First-principles data

ωB97X-D3(BJ) (ωB97X-V for some structures) run on product complex of the gas-phase abstraction Ni(acac)2 + NH2 → Ni(CH3C(O)CHC(CH2)O)(acac) + NH3, quartet; acac: acetylacetonate (remark: a ground state's spin is unsure) finished: ΔS(298 K, 1 bar) relative to separated reactants = -145.0 J/(mol K)
ωB97X-D3(BJ) run on the reactant complex of the gas-phase protolysis Ti(OH)2I2 + H2O → Ti(OH)3I + HI, singlet finished: ΔS(298 K, 1 bar) relative to separated reactants = -141.9 J/(mol K), net Hirshfeld charge on the first reactant moiety = -0.17 e
ωB97X-D3(BJ) run on reactant complex of the gas-phase protolysis Si(CH3)3(N(CH3)2) + CH3C(O)OH → Si(CH3)3(OC(CH3)(O)) + HN(CH3)2, singlet finished: ΔS(298 K, 1 bar) relative to separated reactants = -167.1 J/(mol K), net Hirshfeld charge on the first reactant moiety = 0.11 e
ωB97X-D3(BJ) run on pre-reactive complex for gas-phase ligand exchange between IrCl₃ and AlH(CH₃)₂ to form IrHCl₂ and Al(CH₃)₂Cl, triplet finished: ΔS(298 K, 1 bar) relative to separated reactants = -184.8 J/(mol K), length of the extra iridium-aluminum bond connecting the two reaction partners = 2.72 Å, Mayer bond index of the additional Ir–Al bond joining the two reactants = 0.24, length of the extra iridium-carbon bond connecting the two reaction partners = 2.11 Å, Mayer bond index of the additional Ir–C bond joining the two reactants = 0.70, net Hirshfeld charge on the first reactant moiety = -0.10 e
ωB97X-D3(BJ) run on initial complex formed between RuCl₂(CO)₃ and N₂H₄ in the gas phase before protolytic cleavage to Ru(NH₂NH)Cl(CO)₃ and HCl, singlet finished: ΔS(298 K, 1 bar) relative to separated reactants = -176.1 J/(mol K), net Hirshfeld charge on the first reactant moiety = -0.20 e
ωB97X-D3(BJ) run on reactant-complex minimum on the gas-phase potential energy surface for the protolysis Al(C₂H₅)₃ + CH₃C(O)OH → Al(CH₃C(O)O)(C₂H₅)₂ + C₂H₆, singlet finished: ΔS(298 K, 1 bar) relative to separated reactants = -176.5 J/(mol K), net Hirshfeld charge on the first reactant moiety = -0.24 e
ωB97X-D3(BJ) run on reactant complex of the gas-phase oxidative addition Ir(Me-amd)(CO)₂ + H₂O → IrH(Me-amd)(OH)(CO)₂, singlet; Me-amd: N,N'-dimethylacetamidinate finished: ΔS(298 K, 1 bar) relative to separated reactants = -128.4 J/(mol K), net Hirshfeld charge on the first reactant moiety = 0.03 e
ωB97X-D3(BJ) (ωB97X-V for some structures) run on reactant complex (RC) of the silylation ReCl₅(g) + SiH₂Cl₂(g) → Re(SiHCl₂)Cl₄(g) + HCl(g), triplet finished: ΔS(298 K, 1 bar) relative to separated reactants = -135.9 J/(mol K)
ωB97X-D3(BJ) run on product-complex minimum on the gas-phase potential energy surface for the protolysis TiH₂I₂ + H₂ → TiH₃I + HI, singlet finished: ΔS(298 K, 1 bar) relative to separated reactants = -102.2 J/(mol K), net Hirshfeld charge on the first reactant moiety = 0.06 e
ωB97X-D3(BJ) run on the reactant complex of the gas-phase ligand exchange Rh(acac)(cod) + Al(CH3)2Cl → Rh(cod)Cl + Al(acac)(CH3)2, singlet; acac: acetylacetonate, cod: 1,5-cyclooctadiene finished: ΔS(298 K, 1 bar) relative to separated reactants = -186.8 J/(mol K), net Hirshfeld charge on the first reactant moiety = 0.29 e
ωB97X-D3(BJ) run on an intermediate of the gas-phase ligand exchange PtH3F3 + SiH4 → PtH4F2 + SiH3F, triplet, whose only reacting bonds are the old Pt-F and the new Si-F (remark: a species has a lower, rearranged form) finished: ΔS(298 K, 1 bar) relative to separated reactants = -92.2 J/(mol K)
ωB97X-D3(BJ) run on product complex of the gas-phase ligand exchange Ru(Me-amd)2(CO)2 + SiH(CH3)3 → RuH(Me-amd)(CO)2 + Si(CH3)3(N(C(CH3)(NCH3))(CH3)), singlet; Me-amd: N,N'-dimethylacetamidinate finished: ΔS(298 K, 1 bar) relative to separated reactants = -205.3 J/(mol K), net Hirshfeld charge on the first reactant moiety = -0.04 e
ωB97X-D3(BJ) run on gas-phase PtH₃F₃ + AlH₃ ligand-exchange product complex before dissociation into PtH₄F₂ and AlH₂F, triplet (remark: a species has a lower, rearranged form) finished: ΔS(298 K, 1 bar) relative to separated reactants = -141.7 J/(mol K)
ωB97X-D3(BJ) run on gas-phase W(CH₃)₆ + AlH₃ ligand-exchange product complex before dissociation into WH(CH₃)₅ and AlH₂(CH₃), singlet finished: ΔS(298 K, 1 bar) relative to separated reactants = -161.0 J/(mol K), length of the extra tungsten-aluminum bond connecting the two reaction partners = 2.78 Å, Mayer bond index of the additional W–Al bond joining the two reactants = 0.48, length of the extra tungsten-hydrogen bond connecting the two reaction partners = 1.83 Å, Mayer bond index of the additional W–H bond joining the two reactants = 0.53, net Hirshfeld charge on the first reactant moiety = -0.12 e
ωB97X-D3(BJ) run on reactant complex of the gas-phase protolysis WH2Cp2 + CH3CH2OH → WH(CH3CH2O)Cp2 + H2, singlet finished: ΔS(298 K, 1 bar) relative to separated reactants = -146.5 J/(mol K), net Hirshfeld charge on the first reactant moiety = 0.07 e
ωB97X-D3(BJ) run on intermediate of the gas-phase ligand exchange PtF6 + SiH3N(CH3)2 → Pt(N(CH3)2)F5 + SiH3F, triplet, whose only reacting bonds are the old Pt-F and the new Si-F finished: ΔS(298 K, 1 bar) relative to separated reactants = -118.8 J/(mol K), length of the extra fluorine-nitrogen bond connecting the two reaction partners = 2.13 Å, Mayer bond index of the additional F–N bond joining the two reactants = 0.21, length of the extra fluorine-silicon bond connecting the two reaction partners = 2.57 Å, Mayer bond index of the additional F–Si bond joining the two reactants = 0.14, net Hirshfeld charge on the first reactant moiety = -0.83 e